Simulation summary

RhSc3O6 [C2/m, #12]
functional: r2SCAN+rVV10
formation energy: -2.98 eV/atom

GaZnCu [F-43m, #216]
functional: r2SCAN
formation energy: -0.03 eV/atom

PtZrSi [F-43m, #216]
functional: r2SCAN
formation energy: -1.14 eV/atom

Os2HfMg [Fm-3m, #225]
functional: r2SCAN
formation energy: -0.14 eV/atom

WZnSr2O6 [I4/m, #87]
functional: r2SCAN
formation energy: -2.71 eV/atom

ZnTcMo [I4mm, #107]
functional: r2SCAN
formation energy: 0.00 eV/atom

RuSrH8 [Pmmn, #59]
functional: r2SCAN+rVV10
formation energy: -0.31 eV/atom

ScTh2 [I4/mmm, #139]
functional: PBEsol
formation energy: 0.05 eV/atom

BiSrLiTe [I4/mmm, #139]
functional: r2SCAN+rVV10
formation energy: -1.20 eV/atom

MgAgYS3 [P3m1, #156]
functional: PBEsol
formation energy: -1.38 eV/atom

BiTlSe2 [Amm2, #38]
functional: PBE
formation energy: -0.35 eV/atom

BeC2N3 [C2/m]
functional: r2SCAN+rVV10
formation energy: 0.21 eV/atom